Simulation summary

gaseous LaCp2(SMe)
functional: PBE0-D3(BJ)
min. d(La-C) (central atom–ligand): 2.788 Å
longest La–C coordination distance at the La center: 2.801 Å
distance from the central La to the ligand S atom: 2.720 Å
IAO atomic charge at the La center: 1.08 e
Bader partial charge on the La centre: 1.88 e

gaseous LaCp2⁻, singlet, anion of: bis(cyclopentadienyl)lanthanum
functional: ωB97X-D3(BJ)
remark: a ground state's spin is unsure
smallest lanthanum–carbon internuclear separation (central atom to ligand): 2.764 Å
center-to-ligand d_max(La–C): 2.836 Å
∠Cp–La–Cp: 125 degrees